Formula & Case & Functional & Remark & Cl-Al bond distance [angstrom] & z coordinate relative to the highest non-hydrogen atom of the slab without adsorbate [angstrom] \\
\hline
clean Ir(111) & Cl atom (in AlCl2; bonded to Al) of the adsorbed product of the step AlCl3 → AlCl2* + Cl*, at a coverage of 0.98/nm² & r²SCAN+rVV10 & the product may have lower forms & 2.09 & 3.8 \\
Mo(110) surface with a 1/2 ML (2×1) oxygen overlayer in threefold sites & Cl atom (bonded to Al) of intact adsorbed AlCl3, at a coverage of 0.89/nm² & r²SCAN+rVV10 & at best metastable, as a reacted form is lower & 2.07 & 3.4 \\